compound; symmetry; case; measured; method; remark; result
Na6O8SiW; P2; biaxially strained by +0.5% in the (100) plane; -; PBEsol; -; calculated bandgap energy 3.06 eV
HfVO4; P-421m; +2% biaxial strain in the (001) plane, other dimensions held; -; MACE-MPA-0 (machine-learned potential); -; "strain energy 9.356 meV per atom; avg. in-plane stress (+ = tension) 5.658 GPa"
C8Si7Sn; P3m1; -; -; PBE; -; reciprocal of the direction-averaged inverse hole effective mass 0.600 m₀
As2In3P; I-4m2; -; -; PBEsol; -; energy relative to the ordered C2221 structure 1.632 meV per atom
AlInO3; C2/m; -; -; LDA; -; CBM effective mass 0.27 m₀
wurtzite CdSe; -; +3% axial strain along [11-20] at fixed cross-section; -; LDA; without LO-TO splitting; top zone-centre optical mode 184 cm⁻¹
AlF5Ni; C2/m; +1.6% (001) biaxial strain, out-of-plane dimension fixed; -; PBEsol; -; "maximum local spin moment 1.705 μB; avg. in-plane stress (+ = tension) 4.266 GPa"
BeHgZn2Te4; C2; -; -; PBEsol; -; "reciprocal of the direction-averaged inverse hole effective mass 0.185 m₀; total energy with respect to the Pmm2 configuration with 29% unlike-atom pairs 0.374 meV per atom"
AgGaO4Zn2; P2/m; at p = 4 GPa; -; PBEsol; -; calculated bandgap energy 0.75 eV
TiCr2Ge6; C222; -1.5% biaxial strain in the (001) plane; -; PBE; -; "unit-cell parameter a 4.755 Å; unit-cell parameter b 8.187 Å; unit-cell edge length c 6.717 Å; density ρ 7.464 g/cm³; average nearest-neighbor distance 2.592 Å; shortest bond length from Ge to its first coordination sphere 2.567 Å"
Pb2ScTaO6; P4/mmm; at 2 GPa; -; r2SCAN; -; "unit-cell parameter a 4.042 Å; unit-cell edge length c 8.162 Å; density ρ 9.167 g/cm³; average nearest-neighbor distance 2.138 Å; shortest bond length from Pb to its first coordination sphere 2.703 Å; maximum first-shell bond length around lead 3.051 Å"
BiNaS2; R-3m; biaxially strained by +1.5% in the (0001) plane; -; PBEsol; -; volume 23.8 A^3/atom
h-BN; P63/mmc; started as P63/mmc; formation enthalpy = -254 kJ/mol (hexagonal (graphite-like)); vdW-DF-cx; doubtful: it includes the strain energy of another functional's geometry; formation energy -1.34 eV/atom
Ni3O5Zn2; R-3m; magnetic ordering: ferromagnetic; -; PBE; -; magnetic moment 0.60 Bohr magnetons per atom
CTa; P-6m2; lattice fixed to that of WC; -; PBEsol; without LO-TO splitting; top zone-centre optical mode 639 cm⁻¹
Co7Mo3W3; R3m; -; -; r2SCAN; -; magnetic moment 0.86 Bohr magnetons per atom